According to DFT-r2SCAN, In-site Co in cubic In2O3 (in its lowest form at each charge) (remark: the supercell may bias an open shell's anisotropy; not checked against measurements) has a lowest principal elastic dipole moment at charge -1 and EF = Ev (positive sign: defect expands the lattice) of -4.6 eV, an elastic dipole tensor, middle principal component, q = -1, EF at VBM, positive if the defect expands the lattice of -4.2 eV and an elastic dipole tensor, max. principal value (q = -1, EF at VBM, > 0 for expansion) of -4.1 eV. At the DFT-HSE06 level, Zr-site Tc in monoclinic ZrO2 (in its lowest form at each charge) (remark: the supercell may bias an open shell's anisotropy; not checked against measurements) shows a lowest principal elastic dipole moment at charge +1 and EF = Ev (positive sign: defect expands the lattice) of -11.0 eV, an elastic dipole tensor, middle principal component, q = +1, EF at VBM, positive if the defect expands the lattice of -8.5 eV and an elastic dipole tensor, max. principal value (q = +1, EF at VBM, > 0 for expansion) of -5.3 eV. According to DFT-r2SCAN, interstitial F in BN (F-43m) (in the lowest form on its migration path) (remark: depends on the cell's size; not checked against measurements) has a lowest principal elastic dipole moment at charge +1 and EF = Ev (positive sign: defect expands the lattice) of 9.4 eV, an elastic dipole tensor, middle principal component, q = +1, EF at VBM, positive if the defect expands the lattice of 12.4 eV and an elastic dipole tensor, max. principal value (q = +1, EF at VBM, > 0 for expansion) of 55.9 eV. According to DFT-HSE06, an interstitial H atom neighboring a substitutional N atom in Si (in its lowest form at each charge) has a lowest principal value of the force dipole tensor at defect charge q = 0 (positive when it dilates the crystal) of -16.5 eV, a P2 (q = 0), elastic dipole tensor eigenvalue with P1 ≤ P2 ≤ P3 (positive for expansion) of -16.5 eV and a largest principal value of the elastic dipole tensor in charge state 0 (positive for lattice expansion) of 7.5 eV. At the DFT-PBEsol level, an interstitial F atom in β-Ga2O3 (in the lowest form on its migration path) (remark: not checked against measurements) shows a lowest principal elastic dipole moment at charge -1 and EF = Ev (positive sign: defect expands the lattice) of 8.1 eV, an elastic dipole tensor, middle principal component, q = -1, EF at VBM, positive if the defect expands the lattice of 10.4 eV and an elastic dipole tensor, max. principal value (q = -1, EF at VBM, > 0 for expansion) of 13.8 eV. According to DFT-r2SCAN, F on O's site next to a vacancy of O in monoclinic HfO2 (P21/c) (in its lowest form at each charge) (remark: the supercell may bias an open shell's anisotropy; not checked against measurements) has a lowest principal value of the force dipole tensor at defect charge q = 0 (positive when it dilates the crystal) of -3.3 eV, a P2 (q = 0), elastic dipole tensor eigenvalue with P1 ≤ P2 ≤ P3 (positive for expansion) of -1.5 eV and a largest principal value of the elastic dipole tensor in charge state 0 (positive for lattice expansion) of 3.8 eV. At the DFT-HSE06 level, Si on La's site next to interstitial H in hexagonal La2O3 (P-3m1) (in its lowest form at each charge) (remark: not checked against measurements) shows a lowest principal elastic dipole moment at charge +2 and EF = Ev (positive sign: defect expands the lattice) of -8.9 eV, an elastic dipole tensor, middle principal component, q = +2, EF at VBM, positive if the defect expands the lattice of -5.7 eV and an elastic dipole tensor, max. principal value (q = +2, EF at VBM, > 0 for expansion) of 7.7 eV. At the DFT-PBEsol level, an interstitial Ni atom in Ge (in the lowest form on its migration path) (remark: the same calculation in r2SCAN missed its lab check) shows a lowest principal value of the force dipole tensor at defect charge q = 0 (positive when it dilates the crystal) of 2.3 eV, a P2 (q = 0), elastic dipole tensor eigenvalue with P1 ≤ P2 ≤ P3 (positive for expansion) of 2.3 eV and a largest principal value of the elastic dipole tensor in charge state 0 (positive for lattice expansion) of 5.0 eV. At the DFT-HSE06 level, B on Si's site in β-Si3N4 (P63/m) (in its lowest form at each charge) (remark: not checked against measurements) shows a lowest principal elastic dipole moment at charge -1 and EF = Ev (positive sign: defect expands the lattice) of -12.0 eV, an elastic dipole tensor, middle principal component, q = -1, EF at VBM, positive if the defect expands the lattice of -11.1 eV and an elastic dipole tensor, max. principal value (q = -1, EF at VBM, > 0 for expansion) of -11.0 eV. At the DFT-r2SCAN level, Zn-site Li neighboring Zn-site Al in InGaZnO4 (P2/m) (with its cations ordered, in its lowest form at each charge) (remark: not checked against measurements) shows a lowest principal value of the force dipole tensor at defect charge q = 0 (positive when it dilates the crystal) of -9.8 eV, a P2 (q = 0), elastic dipole tensor eigenvalue with P1 ≤ P2 ≤ P3 (positive for expansion) of -8.4 eV and a largest principal value of the elastic dipole tensor in charge state 0 (positive for lattice expansion) of -7.5 eV. According to DFT-HSE06, N on O's site next to N on O's site in anatase TiO2 (I41/amd) (in its lowest form at each charge) (remark: the pair may not be bound; not checked against measurements) has a lowest principal elastic dipole moment at charge -2 and EF = Ev (positive sign: defect expands the lattice) of 1.7 eV, an elastic dipole tensor, middle principal component, q = -2, EF at VBM, positive if the defect expands the lattice of 10.1 eV and an elastic dipole tensor, max. principal value (q = -2, EF at VBM, > 0 for expansion) of 10.3 eV. According to DD-r2SCAN, a vacancy of Al next to a vacancy of O in theta-Al2O3 (C2/m) (in its lowest form at each charge) (remark: not checked against measurements) has a lowest principal elastic dipole moment at charge -1 and EF = Ev (positive sign: defect expands the lattice) of -17.0 eV, an elastic dipole tensor, middle principal component, q = -1, EF at VBM, positive if the defect expands the lattice of -0.6 eV and an elastic dipole tensor, max. principal value (q = -1, EF at VBM, > 0 for expansion) of 6.7 eV. According to RPBE, Al-site Ta in L12 Al3Sc (remark: not checked against measurements) has an algebraically smallest eigenvalue of Pij, the elastic dipole tensor (positive if the crystal expands) of 2.2 eV, a middle principal value of the elastic dipole tensor Pij (positive = expands the crystal) of 2.2 eV and an elastic dipole tensor, max. principal value (> 0 for expansion) of 6.7 eV. At the DFT-r2SCAN level, an O monovacancy neighboring O-site F in quartz (SiO2) (P3_221) (in its lowest form at each charge) (remark: not checked against measurements) shows a lowest principal elastic dipole moment at charge -1 and EF = Ev (positive sign: defect expands the lattice) of -10.1 eV, an elastic dipole tensor, middle principal component, q = -1, EF at VBM, positive if the defect expands the lattice of -2.1 eV and an elastic dipole tensor, max. principal value (q = -1, EF at VBM, > 0 for expansion) of 4.5 eV. At the DFT-HSE06 level, Ga-site K in GaN (in its lowest form at each charge) (remark: the spin is unsure; not checked against measurements) shows a lowest principal value of the force dipole tensor at defect charge q = 0 (positive when it dilates the crystal) of 17.4 eV, a P2 (q = 0), elastic dipole tensor eigenvalue with P1 ≤ P2 ≤ P3 (positive for expansion) of 19.8 eV and a largest principal value of the elastic dipole tensor in charge state 0 (positive for lattice expansion) of 19.8 eV. According to DD-r2SCAN, Ge-site W in rutile GeO2 (P4_2/mnm) (in its lowest form at each charge) (remark: not checked against measurements) has a lowest principal elastic dipole moment at charge +2 and EF = Ev (positive sign: defect expands the lattice) of 6.0 eV, an elastic dipole tensor, middle principal component, q = +2, EF at VBM, positive if the defect expands the lattice of 13.7 eV and an elastic dipole tensor, max. principal value (q = +2, EF at VBM, > 0 for expansion) of 17.0 eV. According to DFT-HSE06, Be-site B in wurtzite BeO (in its lowest form at each charge) (remark: not checked against measurements) has a lowest principal elastic dipole moment at charge +1 and EF = Ev (positive sign: defect expands the lattice) of -5.4 eV, an elastic dipole tensor, middle principal component, q = +1, EF at VBM, positive if the defect expands the lattice of -5.4 eV and an elastic dipole tensor, max. principal value (q = +1, EF at VBM, > 0 for expansion) of 0.9 eV. At the DFT-r2SCAN level, an interstitial H atom neighboring O-site Cl in cuprite Cu2O (in its lowest form at each charge) (remark: the supercell may bias an open shell's anisotropy; not checked against measurements) shows a lowest principal elastic dipole moment at charge -1 and EF = Ev (positive sign: defect expands the lattice) of -7.0 eV, an elastic dipole tensor, middle principal component, q = -1, EF at VBM, positive if the defect expands the lattice of -4.1 eV and an elastic dipole tensor, max. principal value (q = -1, EF at VBM, > 0 for expansion) of 0.4 eV. According to DFT-HSE06, N-site Sb in AlN (in its lowest form at each charge) (remark: not checked against measurements) has a lowest principal elastic dipole moment at charge +2 and EF = Ev (positive sign: defect expands the lattice) of 20.3 eV, an elastic dipole tensor, middle principal component, q = +2, EF at VBM, positive if the defect expands the lattice of 27.5 eV and an elastic dipole tensor, max. principal value (q = +2, EF at VBM, > 0 for expansion) of 34.9 eV. At the DD-r2SCAN level, an interstitial H atom neighboring As-site N in GaAs (in its lowest form at each charge) shows a lowest principal elastic dipole moment at charge +1 and EF = Ev (positive sign: defect expands the lattice) of -7.8 eV, an elastic dipole tensor, middle principal component, q = +1, EF at VBM, positive if the defect expands the lattice of -7.8 eV and an elastic dipole tensor, max. principal value (q = +1, EF at VBM, > 0 for expansion) of 3.6 eV. According to DD-r2SCAN, a vacancy of As next to interstitial H in cubic BAs (F-43m) (in its lowest form at each charge) (remark: not checked against measurements) has a lowest principal elastic dipole moment at charge +1 and EF = Ev (positive sign: defect expands the lattice) of 1.7 eV, an elastic dipole tensor, middle principal component, q = +1, EF at VBM, positive if the defect expands the lattice of 1.7 eV and an elastic dipole tensor, max. principal value (q = +1, EF at VBM, > 0 for expansion) of 5.3 eV. According to DFT-HSE06, an interstitial Au atom in 4H-SiC (in its lowest form at each charge) (remark: not checked against measurements) has a lowest principal elastic dipole moment at charge -1 and EF = Ev (positive sign: defect expands the lattice) of 24.6 eV, an elastic dipole tensor, middle principal component, q = -1, EF at VBM, positive if the defect expands the lattice of 25.6 eV and an elastic dipole tensor, max. principal value (q = -1, EF at VBM, > 0 for expansion) of 40.4 eV. According to DFT-HSE06, a Sc monovacancy in bixbyite Sc2O3 (in its lowest form at each charge) (remark: the supercell may bias an open shell's anisotropy; not checked against measurements) has a lowest principal value of the force dipole tensor at defect charge q = 0 (positive when it dilates the crystal) of -3.1 eV, a P2 (q = 0), elastic dipole tensor eigenvalue with P1 ≤ P2 ≤ P3 (positive for expansion) of 7.5 eV and a largest principal value of the elastic dipole tensor in charge state 0 (positive for lattice expansion) of 9.7 eV. According to DD-r2SCAN, interstitial H in Si2N2O (Cmc21) (in its lowest form at each charge) (remark: not checked against measurements) has a lowest principal elastic dipole moment at charge +1 and EF = Ev (positive sign: defect expands the lattice) of -5.0 eV, an elastic dipole tensor, middle principal component, q = +1, EF at VBM, positive if the defect expands the lattice of -3.2 eV and an elastic dipole tensor, max. principal value (q = +1, EF at VBM, > 0 for expansion) of -2.1 eV.